Calculated properties

| formula | symmetry | functional | volume per atom [Å³ per atom] |
|---|---|---|---|
| Ce3RhPt2InPb2 | Amm2 | r2SCAN meta-GGA | 24 |
| RuK3Cl2F6 | #164 | r2SCAN meta-GGA | 20 |
| PaCu3Rb2Cl12 | #12 | r²SCAN+U+rVV10 | 29 |
| PdAgCsCl6 | #149 | r²SCAN+rVV10 | 32 |
| BaCo4Ge6 | I-42m | r2SCAN meta-GGA | 16 |
| Hf4CoN2 | Cmcm | r2SCAN meta-GGA | 14 |
| RbPbCuF6 | Imma | r2SCAN meta-GGA | 17 |
| AgSCl5 | #74 | r²SCAN+rVV10 | 27 |
| Zr7O11N2 | #1 | r2SCAN meta-GGA | 12 |
| SrMnSnBr6 | P-31c | r²SCAN+U+rVV10 | 32 |
| TiBa3As4 | #62 | r²SCAN+rVV10 | 31 |
| Sm2ZnS2O14Te2 | #2 | r2SCAN meta-GGA | 14 |